Computed values

## w-aluminium nitride, H interstitial defect (H(i)), charge 0, spin 1/2, about C3v symmetry, nucleus: Al with 4 N at 1.89 Å, 3.8 Å from the atom with the most spin, mean of 3 alike
r²SCAN on HSE06 geometries results
remark: this charge is never the stable one; the isotropic part lacks core polarization
isotropic ²⁷Al HFCC: 3.27 MHz
²⁷Al anisotropic hyperfine constant b (A∥ = a + 2b): 0.61 MHz

## alpha-Al2O3 (R-3c), vacancy of Al, charge -2, spin 1/2, about C1 symmetry, nucleus: Al with 6 O at 1.84 to 1.99 Å, 1.99 Å from the atom with the most spin
HSE06 results
remark: the isotropic part lacks core polarization
isotropic ²⁷Al HFCC: -12.0 MHz
²⁷Al anisotropic hyperfine constant b (A∥ = a + 2b): 0.97 MHz